Computed values

Q: What does r2SCAN give for Cu₄ScS₄ (space group I4̄2m)?
A: The volume-normalised absorption cross-section of a small spherical particle in water over 400–700 nm is 2.4 μm²/μm³ and the volume-normalised absorption cross-section of a small spherical particle in water over 700–1350 nm is 6.5 μm²/μm³.